{"compound": "amorphous Hf₀.₅₅Al₀.₄₅O₁.₇₇₅", "method": "r2SCAN meta-GGA", "remark": "a learned potential made the glass", "static dielectric constant": 15.2}
{"compound": "amorphous As₃₉In₁₃Sb₁₇Te₃₁", "method": "r²SCAN with HSE06's shift", "remark": "a learned potential made the glass", "n (λ = 1550 nm)": 4.808}
{"compound": "amorphous In₀.₅₄Sn₀.₂₅Zn₀.₂₁O₁.₅₂", "method": "r²SCAN with HSE06's shift", "remark": "a learned potential made the glass", "n (λ = 633 nm)": 2.118}
{"compound": "amorphous LaSiHfOxNy (La:Si:Hf = 64:20:16, O:N = 50:50)", "method": "r2SCAN meta-GGA", "remark": "a learned potential made the glass", "static dielectric constant": 24.7}